{"formula": "Be2Zn3SSe4", "sg": "I-4m2", "case": "neutral Zn-on-S antisite, 50-atom cell", "xc": "HSE06", "mean radial displacement of the defect's first coordination shell (positive outward) [Å]": 0.235, "maximum displacement of a host atom from its unrelaxed position [Å]": 0.274}
{"formula": "La₂ZnSi", "sg": "P2₁/m", "case": "neutral C interstitial defect, supercell of 32 atoms", "xc": "r²SCAN", "density of states within about 0.4 eV of the Fermi energy [states/eV per atom]": 0.814}
{"formula": "MgCu₂SnSe₄", "sg": "Pmn2₁", "xc": "HSE06", "remark": "doubtful", "calculated largest energy gap near the Fermi level [eV]": 1.124}
{"formula": "BaMgAuAg(112̄0) slab", "sg": "R3m", "case": "9.5 Å slab", "xc": "r²SCAN", "E_vac − EF [eV]": 3.11}